Computed values

formula & case & theory & remark & result \\
\hline
gas-phase dissociative ionization e⁻ + GaMe(NMe3) → Ga(NMe3)⁺ + CH3 + 2 e⁻ & - & ωB97M-V//ωB97X-D3(BJ) & not checked against measurements & thermodynamic threshold energy at 0 K 7.34 eV \\
aqueous conversion of [TaO(C2H4NO2)(OH)3]⁻ (distorted octahedral, singlet, ligand bound by 1 amine N and 1 carboxyl O) to [TaO(C2H5NO2)(OH)4]⁻ (octahedral, singlet, ligand bound by 1 carboxyl O, protonated at amine N) & balanced by liquid water; ligand, in any protonation state: glycinate & ωB97M-V/SMD//B3LYP-D4 with no outer waters & not checked against measurements & standard free energy change ΔG° at 25 °C 29.1 kJ mol⁻¹ \\
reduced-density amorphous InGaZnO$_4$ (ρ = 5.53 g cm⁻³) & O atom (bonded to 3 Ga; 2.97 Å from the defect) at an O vacancy holding one H (charge -1; as H on metal; the missing O was bonded to 1 In, 1 Ga and 1 Zn; nearest metals Zn at 1.8 Å, In at 2.4 Å, Ga at 2.8 Å, In at 2.9 Å and Zn at 3.0 Å) & HSE06 on r2SCAN geometries & such values missed their lab check; a learned potential made the glass; metals trap two of the electrons, and in HSE06 such forms are almost never as stable as charge +1; includes a lasting rearrangement of the glass & oxygen-17 quadrupolar coupling C_Q -4.63 MHz \\
gaseous AlBr3(SMe2)⁻ & doublet, in loosely held pieces, anion of: tribromo(dimethyl sulfide)aluminium & ωB97X-D3(BJ) & - & shortest Al–Br distance 2.309 Å; distance between Al and S 2.213 Å \\